Simulation summary

Crystal	Space group	System	Functional	Remark	Density of electronic states g(E) within roughly 0.2 eV on either side of the Fermi level [states/eV per atom]
CoTi	Pm-3m	(110) surface, 8.3 Å film	DFT (PBEsol)	doubtful	0.878
Sn2ZnNiMg2 (11-20)	R3m	8.7-Å-thick slab	DFT (PBEsol)	-	0.509
ReMoS4	Pm	-	WC	-	0.462
MoTa (100)	Cmmm	11.2-Å-thick slab	DFT (PBE)	-	1.158